Calculated properties

compound; case; method; remark; shortest lattice parameter of the pseudocubic cell [Å]; middle pseudocubic lattice parameter [Å]; longest pseudocubic lattice parameter [Å]
tetragonal (P42/nmc) Hf0.5Zr0.5O2 doped with 6.25 at.% Ti (cation basis); clamped to the polar phase's (111) plane at +1% biaxial strain, in its own lowest orientation, one quasi-random Hf15Zr15Ti2O64 cell; LDA; not checked against measurements; 5.001; 5.027; 5.141
t-phase HfO2 (P42/nmc) with 6.25% Nd (cation-site basis) and 1.56% compensating O vacancies (O-site basis); stress-free, one quasi-random Hf30Nd2O63 cell; PBEsol; "not checked against measurements; the tetragonal cell is distorted, and is tetragonal only on average"; 5.099; 5.103; 5.142
monoclinic (P21/c) ZrO2 with Ta on 6.25% of cation sites and N on 3.12% of anion sites; stress-free, one quasi-random Zr30Ta2O62N2 cell; PBEsol; not checked against measurements; 5.120; 5.195; 5.298
vacancy-compensated Ca-doped HfO2 in the antipolar Pbca structure, 3.12% Ca on cation sites, 1.56% V_O on O sites; clamped to the polar phase's (001) plane at -1% biaxial strain, in its own lowest orientation, one quasi-random Hf31CaO63 cell; r²SCAN+rVV10; not checked against measurements; 4.971; 5.092; 5.183
monoclinic (P21/c) Hf0.5Zr0.5O2 with Al on 18.8% of the cation sites and compensating vacancies on 4.69% of the O sites; stress-free, one quasi-random Hf13Zr13Al6O61 cell; r²SCAN+rVV10; not checked against measurements; 5.036; 5.124; 5.204
tetragonal (P42/nmc) Hf0.5Zr0.5O2 doped with 6.25 at.% Sn (cation basis); clamped to the polar phase's (111) plane at 0% biaxial strain, in its own lowest orientation, one quasi-random Hf15Zr15Sn2O64 cell; r²SCAN+rVV10; not checked against measurements; 5.063; 5.067; 5.218
non-polar orthorhombic (Pbcn) HfO2 with Zr on 25% of the cation sites, with the dopants filling adjacent cation planes in turn, normal to the polar phase's a axis; stress-free, Hf24Zr8O64 cell; r²SCAN+rVV10; -; 4.923; 5.207; 5.709
Sr-doped polar orthorhombic HfO2 (Pca2₁) with Sr on 3.12% of cation sites and charge-compensating vacancies on 1.56% of O sites; clamped to the polar phase's (001) plane at 0% biaxial strain, in its own lowest orientation, one quasi-random Hf31SrO63 cell; PBEsol; not checked against measurements; 5.023; 5.065; 5.240
tetragonal (P42/nmc) ZrO2 with La on 3.12% of the cation sites and F on 1.56% of the anion sites; stress-free, one quasi-random Zr31LaO63F cell; PBEsol; not checked against measurements; 5.090; 5.092; 5.199
vacancy-compensated Ca-doped Hf0.5Zr0.5O2 in the antipolar Pbca structure, 3.12% Ca on cation sites, 1.56% V_O on O sites; clamped to the polar phase's (001) plane at 0% biaxial strain, in its own lowest orientation, one quasi-random Zr16Hf15CaO63 cell; PBEsol; not checked against measurements; 5.039; 5.069; 5.245
monoclinic P21/c ZrO2 with 6.25% cation-site Sm doping and 1.56% of O sites vacant for charge compensation; stress-free, one quasi-random Zr30Sm2O63 cell; HSE06; not checked against measurements; 5.191; 5.211; 5.355
Ti-doped antipolar orthorhombic Pbca Hf0.5Zr0.5O2 with 12.5% of the cation sites occupied by Ti; stress-free, one quasi-random Hf14Zr14Ti4O64 cell; PBEsol; not checked against measurements; 4.966; 5.028; 5.199
antipolar orthorhombic (Pbca) ZrO2 with Al on 12.5% of the cation sites, Ge on 6.25% of the cation sites and compensating vacancies on 3.12% of the O sites; stress-free, one quasi-random Zr26Al4Ge2O62 cell; PBEsol; not checked against measurements; 4.984; 5.057; 5.199
polar orthorhombic (Pca21) Hf0.5Zr0.5O2 with Sc on 6.25% of the cation sites and compensating vacancies on 1.56% of the O sites; clamped to the polar phase's (111) plane at +3% biaxial strain, in its own lowest orientation, one quasi-random Hf15Zr15Sc2O63 cell; r2SCAN; not checked against measurements; 5.113; 5.135; 5.325
germanium-doped monoclinic ZrO2, S.G. P21/c, 3.12% cation-site doping, 3.12% of O sites vacant and uncompensated; stress-free, one quasi-random Zr31GeO62 cell; PBEsol; not checked against measurements; 5.124; 5.206; 5.303
o-HfO2 (Pbcn); stress-free; LDA; -; 4.881; 5.148; 5.647